First-principles data

compound; symmetry; theory; remark; result; measured
SrNbNO2; #108; HSE; -; computed bandgap energy 2.78 eV; SrNbNO2 (phase not stated): band gap = 1.8 eV
Cs2SICl3Br2; #42; DD-r2SCANH; -; computed bandgap energy 3.02 eV; -
W3NbMo2Ru3Ni3; #2; DFT-LDA; doubtful: it includes the strain energy of another functional's geometry; ΔE_mix vs. Pmmm WMoRuNi and Pmmm WNbRuNi -3.594 meV/atom; -
AuAsSe4; #2; r2SCAN+D3(BJ); -; maximum zone-centre vibrational frequency of the computational cell 316.4 cm⁻¹; -
TlTaF6; #166; QSGW; -; computed bandgap energy 10.25 eV; -
Na6TePo2; #71; GGA-PBEsol; -; static εr 8.4; -
Ba2SrGa2AsP3; Cm; GGA-PBEsol; -; atomic volume 25.6 A^3/atom; -
SrPdRuGe2; #119; GGA-PBEsol; -; "electronic density of states near the Fermi level (within about 0.2 eV) 0.351 states/eV per atom; Hill-averaged shear modulus GH 59.45 GPa; modulus of elasticity (Hill average) 147.6 GPa; C11 184.9 GPa; C12 76.93 GPa; C13 59.90 GPa"; -